DFT (r2SCAN) run on sodium solute at the Σ5 (210)[001] coincidence-site-lattice symmetric tilt boundary in bcc molybdenum, one solute per 0.89 nm² of boundary area (remark: not checked against measurements) finished: ΔE_seg,FS from substitutional bulk Mo, solute in as-cleaved position, negative if bound = -3.01 eV
HSE06 ΔSCF on r²SCAN geometries run on monoclinic HfO2, W-Lu pair (W_Hf–Lu_Hf), charge +1, atom: W with 7 O at 1.86 to 2.21 Å, part of the defect (remark: such values missed their lab check, which had only other elements) finished: W 4f core-level binding energy shift relative to substitutional W on the Hf site in charge state +2 = -0.27 eV
PBEsol at r²SCAN's lattice run on HfZrO4 (space group Pc), Sc-N pair (Sc_Hf–N_O), polar orthorhombic phase, Hf and Zr in alternate (001) planes, charge +3, at a 3-fold site of O, C1 symmetry, local vibrational mode: the 2nd highest of 2, an asymmetric O-N-O stretch (remark: its lab check passed, but had no case like this) finished: harmonic frequency ω = 927 1/cm
LAK on r²SCAN geometries run on amorphous indium zinc oxide with an atomic In:Zn ratio of 1:1, O atom (bonded to 4 In; 3.59 Å from the defect) at interstitial H (charge -1; as a hydroxyl; nearest metals In at 2.6 Å, Zn at 2.6 Å, In at 2.6 Å, In at 2.9 Å and Zn at 2.9 Å) (remark: such values missed their lab check; a learned potential made the glass; metals trap two of the electrons, and in HSE06 such forms are almost never as stable as charge +1; includes a lasting rearrangement of the glass) finished: ¹⁷O quadrupolar coupling constant C_Q = -1.81 MHz
harmonic transition-state theory on optB88-vdW//rev-vdW-DF2 run on step in which adsorbed C2H5 and adsorbed O react to give adsorbed C2H4 and adsorbed OH on Ir(100) (remark: the same calculation in rev-vdW-DF2 missed its lab check on barriers; a lower path, on which other bonds change too, may exist) finished: log10 of the forward reaction rate per site in s⁻¹ at unit coverages and 200 °C = 4.6, log10 of the forward reaction rate per site in s⁻¹ at unit coverages and 300 °C = 5.8, log10 of the forward reaction rate per site in s⁻¹ at unit coverages and 400 °C = 6.7, log10 of the reverse rate coefficient in s⁻¹ per surface site at 300 °C, for unit coverages of the reacting species = 1.9
HSE06-D3(BJ) run on (101)-oriented alpha-cristobalite SiO2 with 4.9 Q3 Si-OH surface sites per nm², band of the Si-O stretch of OH bonded to Si (mixed with the bend of OH bonded to Si; motion of the slab's own bonds; 5 modes per cell) at the reacting site before the step O-SiMe3* + SiCl4 → O-SiCl3* + SiMe3Cl (earlier: SiMe3(NMe2) binds at O-H and loses NMe2 as HNMe2), cell area 1.6 nm² finished: mean internuclear distance r of the bonds taking part in the stretch = 1.625 angstrom
r²SCAN+rVV10//rev-vdW-DF2 run on CF on the (0001) surface of ruthenium precovered with 9.8 oxygen atoms per nm², surface cell area 1.02 nm² (remark: the same calculation in rev-vdW-DF2 missed its lab check on clean surfaces) finished: E_f [CH4(g)/HF(g)/H2(g) reference] = 1.78 eV, weakening of adsorption relative to the clean surface (positive if weaker) = 0.66 eV
HISS run on an O vacancy with added 2 H near the interface of HfSiO4 on Si(001), 0.4 Å into the amorphous HfSiO4 from interface 1, the upper (001) face of Si against HfSiO4 (remark: one site in one model; its depth differs with its charge; not checked against measurements) finished: binding energy of 2 H atoms with respect to free atoms, positive for bound, Fermi level at the middle of the Si band gap = 4.53 eV
transition-state theory on RPBE with PBEsol's prefactor run on isolated Co adatom on Cu(111) whose top layer contains Cr at a fraction of 1/4 (remark: not checked against measurements; functionals disagree on its spin; the added element's arrangement is assumed) finished: surface-diffusion hop rate per path, lowest-barrier direction, 25 °C = 2.1e+09 s⁻¹, surface-diffusion hop rate per path, lowest-barrier direction, 100 °C = 7.7e+09 s⁻¹, surface-diffusion hop rate per path, lowest-barrier direction, 250 °C = 3.3e+10 s⁻¹
r²SCAN+rVV10 run on methyl-terminated OSG (SiCOH) with Me/Si ≈ 0.67 (Si27C18O45H54 cell), one H2O molecule, at one cell's bottleneck, in a ring of 12 Si and 12 O atoms, centred 2.22 Å from the nearest atom of the undisturbed glass, closest contact H to H 1.95 Å (remark: the glass is a bond-switching model; a lower path may be missing) finished: hop distance over the barrier = 1.9 angstrom, Δr_max of the glass atoms (initial to final state of the jump) = 1.3 angstrom, migration energy E_m for that individual jump from its shallower side, computed with coarser settings = 0.04 eV, hopping barrier for that one jump from its deeper minimum, using coarser settings = 0.25 eV
HISS run on oxygen interstitial (O_i) in a-In-Ga-Zn-O with In:Ga:Zn = 2:3:1, where the defect of charge 0 is a peroxide species, first O coordinated to Ga at 2.09 Å and In at 2.26 and 2.42 Å, second to In at 2.18 and 2.28 Å (remark: a learned potential made the glass; not checked against measurements, and a related check on crystals missed; a single hole may be bound too weakly; one site in one model; includes a lasting rearrangement of the glass; a lower form of another sort isn't counted) finished: effective electron correlation energy (U) = -0.85 eV
rev-vdW-DF2 run on SiH3N(CH3)2(ads) → SiH2N(CH3)2(ads) + H(ads) on Si-terminated PtSi(011), axes b < a < c, at an Si precoverage of 15.8 nm⁻², surface cell area 1.58 nm² (remark: this method missed its lab check on clean surfaces' barriers; the surface itself rearranges; the search may have missed a lower arrangement of the layer) finished: activation energy from the adsorbed reactant = 0.74 eV, saddle-point energy with respect to the gaseous reactant = -0.28 eV
optB86b-vdW on r²SCAN geometries run on tetragonal Ta (space group P4_2/mnm), interstitial Ni atom (remark: not checked against measurements) finished: solution energy of Ni relative to bulk Ni = 1.33 eV
rev-vdW-DF2 run on Al(Me-amd)(C2H5) adsorbed on Al/Cu-terminated θ-CuAl2(101), Me-amd: N,N'-dimethylacetamidinate (remark: this method missed its lab check) finished: energy of formation from Al(s), CH4(g), NH3(g) and H2(g) = 3.49 eV
harmonic transition-state theory on RPBE//rev-vdW-DF2 run on the reaction Ni(PF3)3* → Ni(PF3)2* + PF3* on Ni/Si-terminated NiSi(010) (axes b < a < c) (remark: the surface itself rearranges; may include a sideways shift of the top layer, which this method favours) finished: log10(k_1/s⁻¹), forward step, T = 200 °C = 5.1, log10(k_1/s⁻¹), forward step, T = 300 °C = 6.3, log10(k_1/s⁻¹), forward step, T = 400 °C = 7.2
harmonic transition-state theory on rev-vdW-DF2 run on dissociation of adsorbed TiF4 into adsorbed TiF3 and F on the H-covered, Al-terminated Al3Ti(110) surface (17.1 H nm⁻²), surface cell area 1.4 nm² (remark: this method missed its lab check on clean surfaces' barriers; the layer rearranges into a higher form than its reference, and a lower one may exist; the search may have missed a lower arrangement of the layer; may be too fast, as any rise to the separated fragments isn't counted) finished: log10(k_1/s⁻¹), forward step, T = 200 °C = 6.9, log10(k_1/s⁻¹), forward step, T = 300 °C = 7.6, log10(k_1/s⁻¹), forward step, T = 400 °C = 8.2, log10 of the reactive sticking probability at 300 °C, assuming no blocking by the layer = -0.4
LC-ωPBE-D3(BJ)/SMD//B3LYP-D4 run on reaction of H3PO4 with Si(OH)3–OSi(OH)2F (model compound for SiO2) that cleaves the Si–O linkage in aqueous solution, plus 3 explicit H2O, etchant conc. 1 M, proceeding associatively (remark: this method missed its lab check) finished: maximum Gibbs energy rise from the reactants or any minimum to a later transition state at 25 °C = 67.3 kJ mol⁻¹, per-bond log10 TST rate (rate in s⁻¹) for 1 M etchant at T = 25 °C = 1.0
PBEsol on r²SCAN geometries run on orthorhombic RhSi (space group Pnma), Ge at the Rh position (remark: not checked against measurements) finished: Ge impurity formation energy, referenced to bulk Ge and bulk Rh = 3.04 eV
HSE06 ΔSCF on r²SCAN+rVV10 geometries run on surface-hydroxylated bixbyite-structured Y2O3(111) bearing 3.1 bridge-bonded OH per nm², O atom (in CHO2; bonded to C, and to Y of the surface) of reacted HCOOH (split into CHO2 (on Y) and H (on O)), θ = 0.52 nm⁻² (remark: not checked against measurements; other products may be lower) finished: O 1s binding energy shift relative to O bonded to C in gas-phase HCOOH = -2.63 eV
r²SCAN+rVV10 + harmonic transition-state theory on rescaled r²SCAN geometries and vibrations run on orthorhombic TiSi2 (space group Fddd), interstitial I diffusion, I on Si site at equilibrium with that atom displaced, a ≤ b ≤ c setting, along the slowest direction [010] (remark: not checked against measurements; the small cell strains the interstitial, raising its energy; the small cell strains the saddle, raising its energy; one saddle of the network is mostly a move of host atoms, with an assumed prefactor; one hop wasn't confirmed by a DFT saddle, so a barrier may be higher; most of the impurity would be trapped at vacancies, so a measured diffusivity would be lower) finished: log₁₀ D (D in m²/s) at 100 °C = -50.0, log₁₀ D (D in m²/s) at 400 °C = -30.9, log₁₀ D (D in m²/s) at 800 °C = -22.1, activation energy for diffusion from the Arrhenius slope at 400 °C = 3.17 eV, log10 of the diffusion pre-exponential factor D_0 (m²/s) at 400 °C = -7.2
PBEsol ΔSCF on r²SCAN geometries run on GaAs, Si-Cu pair (Si_As–Cu_Ga), charge -1, atom: As with 1 Cu at 2.35 Å and 3 Ga at 2.43 to 2.46 Å, 2.4 Å from the defect (remark: such values missed their lab check; one k-point can split like atoms by about 0.3 eV) finished: ΔBE(As 3d) vs. defect-free bulk = -0.57 eV
DD-PBE0 on HSE06 geometries run on corundum (Al2O3), interstitial Co atom, charge +2, spin 3/2, about Ci symmetry, nucleus: Al with 6 O at 1.82 to 1.99 Å and 1 Co at 2.25 Å, 2.25 Å from the atom with the most spin, mean of 2 alike (remark: the isotropic part lacks core polarization) finished: ²⁷Al isotropic hyperfine coupling constant = -5.55 MHz, axial part b of the aluminum-27 hyperfine interaction (A∥ = A_iso + 2b) = 1.22 MHz
DFT (r2SCAN) run on cubic Ni3Si (space group Pm-3m), added Rh atom, kick-out configuration on an Ni site finished: Bader charge on Rh = -0.47 e, local magnetic moment on Rh = 0.07 μ_B, relaxation volume ΔV_rel = 22.8 Å^3, shortest Rh-Si interatomic distance = 2.51 angstrom, shortest Rh-Ni interatomic distance = 2.54 angstrom
DFT-PBEsol run on β-Si3N4(0001) functionalized with NH2 at 6.0/nm² and NH at 6.0/nm², band of the Si-N stretch of NH2 bonded to Ru and Si (mixed with the motion of the slab's own bonds; one mode per cell) at the reacting site after the step Ru(dmbd)(CO)3 → Ru(dmbd)(CO)2* + CO (dmbd = 2,3-dimethylbutadiene), cell area 1.5 nm² (remark: such values missed their lab check in r2SCAN+rVV10; the product may have lower forms) finished: harmonic frequency ω = 742 1/cm